When Al substituting for Mo (Al(Mo)) in a sheet of molybdenum ditelluride (MoTe₂) (sublattice concentration 1/12) is calculated with r²SCAN+D3(BJ)-ATM, the net spin magnetic moment per cell is 3 μ_B and the largest atomic spin magnetic moment is 0.477 μ_B.
We ran DFT-r2SCAN on Cr substituting for Ni in L12 MnNi3 (Pm-3m) (1 in 24) (remark: doubtful) and found that its net spin magnetic moment per cell is 45.91 μ_B.
We ran DFT (LDA) on Ni substituting for Rh (Ni(Rh)) in rhombohedral NaRhSe₂ (R3̄m) (sublattice concentration 1/7) and found that its net spin magnetic moment per cell is 0.998 μ_B and its largest atomic spin magnetic moment is 0.491 μ_B.
We ran DFT-PBEsol on a neutral Sn-site vacancy (V(Sn)) (site 1 of 2) in monoclinic Cd₃ZnSn₂O₈ (Pm) (simulation box of 28 atoms) and found that its net spin magnetic moment per cell is 4 μ_B and its largest atomic spin magnetic moment is 0.680 μ_B.
When a neutral N vacancy (site 1 of 4) in GaAl5N4P2 (P3m1) (36-atom cell) is calculated with DFT-r2SCAN (remark: doubtful), the net spin magnetic moment per cell is 0.391 μ_B and the largest atomic spin magnetic moment is 0.018 μ_B.
When a neutral Cu-site vacancy (V(Cu)) (site 1 of 2) in tetragonal AgCu₂BiF₈ (I4̄) (simulation box of 24 atoms) is calculated with r²SCAN+D3(BJ), the net spin magnetic moment per cell is 5 μ_B and the largest atomic spin magnetic moment is 0.777 μ_B.
We ran DFT-r2SCAN on C substituting for O (C(O)) (site 4 of 4) in monoclinic lanthanum tantalate (sublattice concentration 1/16) and found that its net spin magnetic moment per cell is 2 μ_B and its largest atomic spin magnetic moment is 1.107 μ_B.
We ran AM05 on Re substituting for Al (site 3 of 3) in Al4CO4 (Cmc21) (1 in 16) and found that its net spin magnetic moment per cell is 2 μ_B and its largest atomic spin magnetic moment is 1.426 μ_B.
We ran DFT-r2SCAN on Bi substituting for Mg in Cs3MgH5 (I4/mcm) (1 in 4) and found that its net spin magnetic moment per cell is 1 μ_B and its largest atomic spin magnetic moment is 0.229 μ_B.
When a neutral Ba vacancy (12-fold site) in Ba3SrTa2O9 (P63/m) (30-atom cell) is calculated with DFT (LDA) (remark: doubtful: the moment doesn't fit the electron count, so bands are partly filled on this k-mesh), the net spin magnetic moment per cell is 1.691 μ_B and the largest atomic spin magnetic moment is 0.504 μ_B.
We ran optPBE-vdW on Fe substituting for Se (Fe(Se)) in β-gallium selenide (P6₃/mmc) (sublattice concentration 1/16) (remark: doubtful: the moment doesn't fit the electron count, so bands are partly filled on this k-mesh) and found that its net spin magnetic moment per cell is 2.227 μ_B and its largest atomic spin magnetic moment is 2.537 μ_B.
When As substituting for Ge (As(Ge)) in orthorhombic copper germanate (Pmma) (sublattice concentration 1/8) is calculated with rVV10 (remark: not the ground state), the net spin magnetic moment per cell is 7 μ_B and the largest atomic spin magnetic moment is 0.613 μ_B.
We ran SCAN+rVV10 on Pb substituting for Al (Pb(Al)) in orthorhombic Ga₃AlN₂P₂ (Amm2) (sublattice concentration 1/4) and found that its net spin magnetic moment per cell is 0.926 μ_B and its largest atomic spin magnetic moment is 0.173 μ_B.
We ran DFT-PBEsol on a neutral Rb-site vacancy (V(Rb)) in tetragonal rubidium tellurate (Rb₂TeO₄) (I4/mmm) (simulation box of 35 atoms) and found that its net spin magnetic moment per cell is 1 μ_B and its largest atomic spin magnetic moment is 0.064 μ_B.
When Bi substituting for Sn in antiperovskite Ca3SnO (Pm-3m) (1 in 8) is calculated with vdW-DF-cx (remark: doubtful), the net spin magnetic moment per cell is 0.233 μ_B and the largest atomic spin magnetic moment is 0.014 μ_B.
We ran r²SCAN+D3(BJ)-ATM on Ge substituting for P (Ge(P)) in monoclinic BaThP₂O₈ (C2/c) (sublattice concentration 1/8) and found that its net spin magnetic moment per cell is 1 μ_B and its largest atomic spin magnetic moment is 0.595 μ_B.
We ran EV93 on a neutral Cl-site vacancy (V(Cl)) (6-fold site) in tetragonal CsCl₂ (I4/mmm) (simulation box of 30 atoms) and found that its net spin magnetic moment per cell is 1.002 μ_B and its largest atomic spin magnetic moment is 0.453 μ_B.
We ran DFT-r2SCAN on Mn substituting for Fe (Mn(Fe)) in a sheet of FeNiTe (sublattice concentration 1/8) (remark: doubtful) and found that its net spin magnetic moment per cell is 27.14 μ_B.
We ran DFT-r2SCAN on vanadium substituting for Zn in rocksalt zinc oxide (V doping level: 3.7%) and found that its net spin magnetic moment per cell is 2.926 μ_B and its largest atomic spin magnetic moment is 2.354 μ_B.
When N substituting for O (site 1 of 3) in B-V2O5 (C2/c) (10% N) is calculated with PBEsol+SOC, the net spin magnetic moment per cell is 1 μ_B, the largest atomic spin magnetic moment is 0.557 μ_B and the magnitude of the largest atomic orbital magnetic moment is 0.001 μ_B.
When La substituting for Ba in Ba2OsHO6 (Cm) (1 in 10) is calculated with r²SCAN+D3(BJ) (remark: not the ground state), the net spin magnetic moment per cell is 6 μ_B and the largest atomic spin magnetic moment is 0.647 μ_B.
We ran MS1 on triclinic KAgOsCl₆ (P1) and found that its net spin magnetic moment per cell is 6 μ_B and its largest atomic spin magnetic moment is 1.355 μ_B.
When Co substituting for Fe (Co(Fe)) in monoclinic sodium ferrite (NaFeO₂) (Pc) (sublattice concentration 1/8) is calculated with DFT-r2SCAN, the net spin magnetic moment per cell is 1 μ_B and the largest atomic spin magnetic moment is 3.671 μ_B.
We ran DFT-PBEsol on Ir substituting for Co (next to 5 Co, 8 Fe and 1 Ni) in Fe6Co4PtNi (Amm2) (1 in 12) (remark: doubtful) and found that its net spin magnetic moment per cell is 70.53 μ_B.
We ran TASK on a neutral H-site vacancy (V(H)) (site 3 of 3) in orthorhombic BaH₄O₃ (Pmc2₁) (simulation box of 32 atoms) and found that its net spin magnetic moment per cell is 1 μ_B and its largest atomic spin magnetic moment is 0.598 μ_B.
We ran DFT-PBEsol on Ca substituting for Cu (Ca(Cu)) in β-CuCNS (P6₃mc) (sublattice concentration 1/8) (remark: doubtful) and found that its net spin magnetic moment per cell is 0.139 μ_B and its largest atomic spin magnetic moment is 0.004 μ_B.
We ran DFT-r2SCAN on a neutral Al-on-Ge antisite (Al(Ge)) in tetragonal Ni₉AlGe₂ (P4/mmm) (simulation box of 48 atoms) (remark: doubtful: two programs disagree under PBEsol) and found that its net spin magnetic moment per cell is 6.678 μ_B.
When Sb substituting for S (site 3 of 7) in a sheet of W5S7Se3 (1 in 14) is calculated with DFT-r2SCAN, the net spin magnetic moment per cell is 1 μ_B and the largest atomic spin magnetic moment is 0.173 μ_B.
When Pb substituting for Nb (Pb(Nb)) in zeta-niobium pentoxide (sublattice concentration 1/8) is calculated with DFT-PBEsol (remark: doubtful: the moment doesn't fit the electron count, so bands are partly filled on this k-mesh), the net spin magnetic moment per cell is 0.776 μ_B and the largest atomic spin magnetic moment is 0.097 μ_B.
We ran DFT-r2SCAN on W substituting for vanadium (W(V)) in orthorhombic bismuth vanadate (BiVO₄) (Pnna) (sublattice concentration 1/8) and found that its net spin magnetic moment per cell is 1 μ_B and its largest atomic spin magnetic moment is 0.401 μ_B.
When neutral H at an interstitial site (Hᵢ) in trigonal CaInAlF₆ (P312) (simulation box of 27 atoms) is calculated with DFT (LDA), the net spin magnetic moment per cell is 1 μ_B and the largest atomic spin magnetic moment is 0.328 μ_B.
When a neutral Br vacancy in Cs2TeCl4Br2 (I4/mmm) (36-atom cell) is calculated with DFT-PBEsol, the net spin magnetic moment per cell is 1 μ_B and the largest atomic spin magnetic moment is 0.311 μ_B.